| Formula | System | Functional | Mean bond length d_S–Si from the defect S to its 2 nearest Si atoms (64-atom host supercell, 1×1×1 k-mesh) [Å] |
|---|---|---|---|
| Si (silicon) | substitutional Pt impurity adjacent to a substitutional S impurity (PtSi–SSi), charge state -2, C1 symmetry | RPBE at r²SCAN's lattice | 2.129 |